First-principles data

crystal & system & method & remark & Bader effective charge of tantalum in the ground state [e] & net Bader charge of the core-ionized tantalum atom, core-hole charge included [e] \\
\hline
bare Ta(110) & surface Ta atom (bonded to 10 Ta, and to Cl and Si of the adsorbate; 0.1 Å above the adsorbate-free surface's top heavy atom) beside reacted Si2Cl6 (split into ClSi (on Ta), 5 × Cl (on Ta) and Si (on Ta)), coverage 0.81 per nm² & r²SCAN on r²SCAN+rVV10 geometries & other products may be lower & 0.33 & -0.40 \\